Formula, Space group, Functional, Remark, net magnetic moment μ [Bohr magnetons per atom]
cubic TaMnCo2 intermetallic, Fm-3m, DFT-r2SCAN, -, 1.50
monoclinic LuAgSi2O6, C2/c, DFT-HSE06, -, 0.00
monoclinic lutetium protactinium zirconium oxide (LuPaZrO6), C2/c, DFT-HSE06, -, 0.00
triclinic Al3H4C2(PO4)3, P-1, DFT-HSE06, -, 0.00
monoclinic strontium platinum hafnium oxide (Sr2PtHfO6), P2_1/c, DFT-r2SCAN, -, 0.00
tetragonal VCr2 intermetallic, I4/mmm, DFT-r2SCAN, -, 0.00
cubic ScNi3Cu2 intermetallic, P2_13, DFT-r2SCAN, the magnetic order is undecided, 0.09
monoclinic TiNb15Co16Ge12Si4, Pm, DFT-r2SCAN, -, 0.00
ScAu2In, P4/mmm, DFT-r2SCAN, -, 0.00
hexagonal scandium gallium telluride (Sc2GaTe), P6_3/mmc, DFT-r2SCAN, -, 0.00
tetragonal HfPd6Sn intermetallic, P4/mmm, DFT-r2SCAN, -, 0.00
LiAl7Ta16O48, Fmmm, DFT-r2SCAN, the magnetic order is undecided, 0.00
monoclinic HfGe2MoTe3O2F16, C2, r2SCAN+rVV10, -, 0.00
monoclinic yttrium carbide (Y4C7), P2_1/c, r2SCAN+rVV10, -, 0.00
monoclinic LiCdZn7GaSe8S2, P2/m, r2SCAN+rVV10, -, 0.00
tetragonal tungsten technetium silicide (WTc2Si), P4/mmm, DFT-r2SCAN, -, 0.00
rhombohedral bismuth indium oxide (BiInO3), R3c, DFT-PBEsol, -, 0.00
PbBi6O4(PO4)4, P-1, DFT-r2SCAN, -, 0.00
orthorhombic barium lead sulfide (BaPbS2), Amm2, r2SCAN+rVV10, -, 0.00
orthorhombic Ga2SeS, Pmn2_1, r2SCAN+rVV10, -, 0.00
TiTaWC3, P3m1, DFT-r2SCAN, -, 0.00
NaMgZn2InS5, P21/m, DFT-r2SCAN, -, 0.00
triclinic Pt10As3Te17, P-1, DFT-r2SCAN, -, 0.00
cubic TlBa2SbO6, Fm-3m, DFT-r2SCAN, -, 0.00